Compound  Symmetry  System  Method  Remark  Result
indium gallium zinc oxide (ZnInGaO4)  R3m  Mn-on-Ga substitution, ordered model, neutral, 4 unpaired electrons, 1e20 defects/cm³  HSE06 (partly with r²SCAN force constants) + T-matrix and Boltzmann transport  the same calculation in r2SCAN missed its lab check; leaves out scattering by the defect's spin or reorientation; the real, disordered material conducts heat much less well  lattice thermal conductivity at 300 K (perpendicular to c) 27.2 W/(m K); lattice thermal conductivity at 300 K (along c) 17.6 W/(m K)
cassiterite (stannic oxide)  -  Ga-on-Sn substitution, charge +1, no free-carrier scattering, 1e20 defects/cm³, averaged over directions  HSE06 (partly with r²SCAN force constants) + T-matrix and Boltzmann transport  the same calculation in r2SCAN missed its lab check on dopants that give free carriers  lattice thermal conductivity at 300 K (with only the defect's mass change) 44.6 W/(m K)
gallium(III) arsenide (GaAs)  -  Co in an interstitial position, charge +1, 2 unpaired electrons, no free-carrier scattering, 1e20 defects/cm³  PBEsol (partly with r²SCAN force constants) + T-matrix and Boltzmann transport  the same calculation in r2SCAN missed its lab check on dopants that give free carriers; the defect's scattering is probably a little low; leaves out scattering by the defect's spin or reorientation  lattice thermal conductivity at 300 K (free paths limited by boundaries to 20 nm) 5.00 W/(m K); lattice thermal conductivity at 300 K (free paths limited by boundaries to 100 nm) 9.64 W/(m K); lattice thermal conductivity at 300 K (free paths limited by boundaries to 1000 nm) 16.7 W/(m K)
c-boron nitride  -  Zr-on-B substitution, neutral, 1 unpaired electron  PBEsol (partly with r²SCAN force constants) + T-matrix and Boltzmann transport  the same calculation in r2SCAN missed its lab check; leaves out scattering by the defect's spin or reorientation; from a small supercell, whose images affect the defect strongly; the force constants are rough; sensitive to a small gap between the defect's levels  lattice thermal conductivity at 300 K (1e17 defects/cm³) 861 W/(m K); lattice thermal conductivity at 300 K (1e18 defects/cm³) 818 W/(m K); lattice thermal conductivity at 300 K (1e19 defects/cm³) 631 W/(m K); lattice thermal conductivity at 300 K (1e20 defects/cm³) 257 W/(m K); lattice thermal conductivity at 300 K (1e21 defects/cm³) 58.6 W/(m K)
4H-silicon carbide  -  Cl-on-C substitution, 4H polytype, hexagonal (h) C site, charge -1, no free-carrier scattering, 1e20 defects/cm³, averaged over directions  r²SCAN + T-matrix and Boltzmann transport  this method missed its lab check on dopants that give free carriers; the defect's scattering is probably a little low  lattice thermal conductivity at 300 K (with only the defect's force-constant change) 241 W/(m K)
gallium(III) nitride (GaN)  -  Mn-on-Ga substitution, charge +2, 2 unpaired electrons, no free-carrier scattering, 1e20 defects/cm³  PBEsol (partly with r²SCAN force constants) + T-matrix and Boltzmann transport  the same calculation in r2SCAN missed its lab check on dopants that give free carriers; the defect's scattering is probably a little low; leaves out scattering by the defect's spin or reorientation; the change in the bonds probably reaches beyond the atoms calculated; from a small supercell, whose images affect the defect strongly  lattice thermal conductivity at 300 K (perpendicular to c) 149 W/(m K); lattice thermal conductivity at 300 K (along c) 142 W/(m K)
β-Ga2O3  C2/m  interstitial P, charge +5, no free-carrier scattering, averaged over directions  PBEsol (partly with r²SCAN force constants) + T-matrix and Boltzmann transport  the same calculation in r2SCAN missed its lab check on dopants that give free carriers; the defect's scattering is probably a little low; rough, as a distortion around the defect is nearly unstable  lattice thermal conductivity at 300 K (1e17 defects/cm³) 16.9 W/(m K); lattice thermal conductivity at 300 K (1e18 defects/cm³) 16.5 W/(m K); lattice thermal conductivity at 300 K (1e19 defects/cm³) 14.2 W/(m K); lattice thermal conductivity at 300 K (1e20 defects/cm³) 7.94 W/(m K); lattice thermal conductivity at 300 K (1e21 defects/cm³) 3.07 W/(m K)
corundum (aluminum oxide)  -  Si in an interstitial position, charge +2, no free-carrier scattering, 1e20 defects/cm³, averaged over directions  HSE06 (partly with r²SCAN force constants) + T-matrix and Boltzmann transport  the same calculation in r2SCAN missed its lab check on dopants that give free carriers; the defect's scattering is probably a little low  lattice thermal conductivity at 300 K (free paths limited by boundaries to 20 nm) 9.13 W/(m K); lattice thermal conductivity at 300 K (free paths limited by boundaries to 100 nm) 13.6 W/(m K); lattice thermal conductivity at 300 K (free paths limited by boundaries to 1000 nm) 19.8 W/(m K)
diamond (carbon)  -  substitutional Ca atom, neutral  r²SCAN + T-matrix and Boltzmann transport  this method missed its lab check; rough, as its electronic state depends on the k-points; sensitive to a small gap between the defect's levels  lattice thermal conductivity at 300 K (1e17 defects/cm³) 2310 W/(m K); lattice thermal conductivity at 300 K (1e18 defects/cm³) 2130 W/(m K); lattice thermal conductivity at 300 K (1e19 defects/cm³) 1360 W/(m K); lattice thermal conductivity at 300 K (1e20 defects/cm³) 487 W/(m K)
indium(III) arsenide (InAs)  -  Cd-on-In substitution, charge -1, no free-carrier scattering, 1e20 defects/cm³  HSE06 (partly with r²SCAN force constants) + T-matrix and Boltzmann transport  the same calculation in r2SCAN missed its lab check on dopants that give free carriers; the defect's scattering is probably a little low  lattice thermal conductivity at 300 K (free paths limited by boundaries to 20 nm) 3.17 W/(m K); lattice thermal conductivity at 300 K (free paths limited by boundaries to 100 nm) 6.97 W/(m K); lattice thermal conductivity at 300 K (free paths limited by boundaries to 1000 nm) 14.6 W/(m K)
zinc(II) oxide (ZnO)  -  Pb-on-Zn substitution, neutral, averaged over directions  PBEsol (partly with r²SCAN force constants) + T-matrix and Boltzmann transport  the same calculation in r2SCAN missed its lab check  lattice thermal conductivity at 300 K (1e17 defects/cm³) 46.2 W/(m K); lattice thermal conductivity at 300 K (1e18 defects/cm³) 45.1 W/(m K); lattice thermal conductivity at 300 K (1e19 defects/cm³) 39.1 W/(m K); lattice thermal conductivity at 300 K (1e20 defects/cm³) 24.5 W/(m K); lattice thermal conductivity at 300 K (1e21 defects/cm³) 8.85 W/(m K)
silicon (Si)  -  substitutional I atom, charge +2, 1 unpaired electron, no free-carrier scattering  HSE06 (partly with r²SCAN force constants) + T-matrix and Boltzmann transport  the same calculation in r2SCAN missed its lab check on dopants that give free carriers; leaves out scattering by the defect's spin or reorientation; rough, as it's largely extrapolated to long waves; from a small supercell, whose images affect the defect strongly  lattice thermal conductivity at 300 K (1e21 defects/cm³) 17.9 W/(m K)